First-principles data

Within GGA-PBEsol, a (11-20)-oriented surface of Si3C (space group No. 160) (4.9 Å thick layer) is found to have an average DOS within approximately ±0.2 eV of the Fermi level of 0.354 states/eV per atom.